We ran HSE06 hybrid DFT on SnInTlBr6 [P312] and found that its theoretical minimum direct energy gap is 2.87 eV, its theoretical E_g^SOC is 2.37 eV and its theoretical direct gap E_g,dir with spin-orbit coupling included is 2.70 eV.
We ran r2SCAN meta-GGA on SnScY [P4/nmm] and found that its 4d orbital population per Y atom (occupied states) is 2.0, its barycentre of the filled part of the Y 4d band referenced to the Fermi energy is -1.57 eV, its 3d orbital population per Sc atom (occupied states) is 1.8, its barycentre of the filled part of the Sc 3d band referenced to the Fermi energy is -1.19 eV, its 5s orbital population per Sn atom (occupied states) is 1.4 and its barycentre of the filled part of the Sn 5s band referenced to the Fermi energy is -7.53 eV.
We ran r2SCAN meta-GGA on CaCoSn2 [Cmcm] and found that its total magnetic moment per atom is 0.00 Bohr magnetons per atom.
When molybdenum diarsenide [C2/m] is calculated with r2SCAN meta-GGA, the elastic modulus c11 is 322 GPa, the elastic modulus c12 is 68.6 GPa, the elastic modulus c13 is 86.0 GPa, the elastic modulus c22 is 239 GPa, the elastic modulus c23 is 95.0 GPa and the elastic modulus c33 is 296 GPa.
We ran r²SCAN+U on TiBaF5 [C2/c] and found that its T_ord (mean field) is 6.3 K and its θ_CW is -6.0 K.
When C6H18O8P2Zn [C2/c] is calculated with r²SCAN+rVV10, the K/G is 2.02, the speed of sound (longitudinal) is 3.93 km s⁻¹, the transverse speed of sound is 2.15 km s⁻¹, the average sound speed v_avg is 2.40 km s⁻¹, the Θ_D is 342 K and the minimum lattice thermal conductivity κ_min is 1.1 W/(m·K).
When FeRh2B [Pnma] is calculated with r2SCAN meta-GGA, the shortest Rh–B bond length is 2.16 Å and the shortest Fe–B bond length is 2.36 Å.
We ran r²SCAN+rVV10 on C12H15ClN4O8 [P-1] and found that its average Bader volume of C is 8.3 Å3, its average Bader volume of H is 5.2 Å3, its average Bader volume of O is 15.2 Å3, its average Bader volume of N is 7.4 Å3 and its average Bader volume of Cl is 28.4 Å3.
When PdNiGe [P-62m] is calculated with r2SCAN meta-GGA, the partial DOS of Ni 3d states at E_F per eV and Ni atom is 0.28, the partial DOS of Pd 4d states at E_F per eV and Pd atom is 0.14, the partial DOS of Ge 4s states at E_F per eV and Ge atom is 0.042 and the partial DOS of Ge 4p states at E_F per eV and Ge atom is 0.25.
When LaNa2AtO6 [R-3] is calculated with r2SCAN meta-GGA, the average Bader volume of Na is 8.9 Å3, the average Bader volume of La is 19.1 Å3, the average Bader volume of At is 11.2 Å3 and the average Bader volume of O is 16.5 Å3.
When CrSrKF6 [P-31c] is calculated with r²SCAN+U, the total magnetic moment per atom is 0.33 Bohr magnetons per atom.
We ran r2SCAN meta-GGA on Ba2YTiO6 [Fm-3m] and found that its highest zero-field quadrupole resonance frequency of the O nuclei is 0.510 MHz.
We ran HSE06 hybrid DFT on Pm2PrNa3S6 [C2/m] (remark: 4f levels left out) and found that its theoretical minimum direct energy gap is 3.37 eV.
We ran r2SCAN meta-GGA on LaAu2Sn2 [I4/mmm] and found that its partial DOS of La 5d states at E_F per eV and La atom is 0.41, its partial DOS of La 4f states at E_F per eV and La atom is 0.086, its partial DOS of Au 5d states at E_F per eV and Au atom is 0.074, its partial DOS of Sn 5s states at E_F per eV and Sn atom is 0.068 and its partial DOS of Sn 5p states at E_F per eV and Sn atom is 0.29.
We ran r2SCAN meta-GGA on Zn2Ag4Sr [I4/mmm] and found that its principal EFG component V_zz at the Sr site is -1.64 ×10²¹ V/m², its EFG asymmetry (Sr) is 0.00, its Sr quadrupolar coupling constant C_Q (absolute value) is 12.1 MHz, its highest zero-field quadrupole resonance frequency of the Sr nuclei is 2.02 MHz, its principal EFG component V_zz at the Ag site is 6.80 ×10²¹ V/m² and its EFG asymmetry (Ag) is 0.66.
When Ba2In3Ga4Sn [P-4m2] is calculated with r2SCAN meta-GGA, the ΔE_f is -0.47 eV atom⁻¹.